Calculations on Pnma NiSi(001) on P-3m1 CaMg2Sb2(10-11) with r2SCAN+rVV10 yield a closest atomic contact across the interface of 2.44 Å and an interface dipole Δ of 1.45 eV.

Calculations on the hexagonal AlN(10$\bar{1}$0)/tetragonal CuAlS$_2$(101) interface with r2SCAN+rVV10 yield a closest atomic contact across the interface of 1.88 Å.

Calculations on the tetragonal ZrO$_2$(101)/1L WS$_2$ interface with r2SCAN+rVV10 (remark: it rests on a soft mode; an idealized interface; this method failed its lab check) yield a static (relaxed-ion) inverse interfacial capacitance of 9.9 m²/F and an additional equivalent oxide thickness (EOT) including ionic relaxation of 3.4 Å.

Calculations on the Co(0001)–BaO-terminated BaSnO$_3$(001) (cubic perovskite type) interface with r2SCAN+rVV10 (remark: the interface didn't stay intact; this method failed a lab check: a work of adhesion's change between two substrates) yield an ideal work of separation of 0.74 J/m², a work of adhesion W$_{ad}$ (at most 2γ_metal) of 0.74 J/m² and a wetting angle θ of 135 deg.